Computed values

Nb2AlScO8 (C222) / HSE (remark: doubtful: it includes the strain energy of another functional's geometry) / ΔE_mix vs. I-4m2 AlNbO4 and I-4m2 ScNbO4: 15.11 meV per atom